* Cu2Hg2In2Te3S3 (P1): PBEsol+D3(BJ) (remark: doubtful: it includes the strain energy of another functional's geometry) E_mix (ref. CuHgInTe3 and CuHgInS3, both Cm) 22.37 meV atom⁻¹
* CuHgInTe2S (P1): HSE06 (remark: doubtful: it includes the strain energy of another functional's geometry) E_mix (ref. CuHgInTe3 and CuHgInS3, both Cm) 20.29 meV atom⁻¹